{"formula": "H_i near the a-La2O3/a-SiO2 interface", "case": "layer: amorphous La2O3, distance from interface 1: 5.5 Å, bonded atoms: 1 La + 1 O (charge +2), 4 La (charge -1)", "xc": "TASK", "remark": "one site in one model; a metastable level in HSE06; the H stays a proton, with its electrons on the stack's own atoms; not converged with the cell's size; its depth differs with its charge; the same calculation in HSE06 missed its lab check", "E_t − E_v (0/-1), a-La2O3 [eV]": 1.26}